Calculated properties

Calculations on a Ga substitutional on Sn (Ga_{Sn}) (site 3 of 3) in AuCuSn2 in P-1 (1 out of 12) with optPBE-vdW yield a D(E) averaged from about 0.4 eV below to about 0.4 eV above EF of 0.353 states/eV per atom. Calculations on a Zr substitutional on Ti (Zr_{Ti}) in TiGaAl in I41/amd (1 out of 8) with LDA yield a D(E) averaged from about 0.4 eV below to about 0.4 eV above EF of 0.444 states/eV per atom. Calculations on a neutral Si vacancy (V_{Si}) (site 3 of 5) in ordered W0.8Mo0.2GeSi in Cm (30-site supercell) with PBEsol yield a D(E) averaged from about 0.4 eV below to about 0.4 eV above EF of 0.338 states/eV per atom. With HISS, we obtain for Sc5TiRu6 in Cmmm a D(E) averaged from about 0.4 eV below to about 0.4 eV above EF of 0.457 states/eV per atom.